Calculated properties

Within r2SCAN+rVV10, the KTlGa2Te3(10-1) surface in C2/m, monoclinic is found to have a valence band maximum below the vacuum level of 4.60 eV. the pseudobrookite Sc2TiO5(110) surface was studied in r2SCAN meta-GGA, where its valence band maximum below the vacuum level equals 6.44 eV. the Cs2NaIrF6(111) surface in Fm-3m, cubic was studied in r2SCAN meta-GGA, where its valence band maximum below the vacuum level equals 3.28 eV. the cristobalite-type BPO4(100) surface in I-4, tetragonal was studied in r2SCAN+rVV10, where its valence band maximum below the vacuum level equals 9.24 eV.